Simulation summary

## KTl2In3F12 [R-3m]
r2SCAN meta-GGA results
volume: 18.0 Å³ per atom